{"formula": "Nb5 Ta2 Zr1", "sg": "I4/mmm, tetragonal", "xc": "DFT-PBEsol", "formation energy [eV/atom]": 0.05}
{"formula": "Be1 Ge6 Ni17 (1 0 1) surface", "sg": "P4/nmm, tetragonal", "case": "no spin", "xc": "DFT-r2SCAN", "surface energy [J/m2]": 2.15}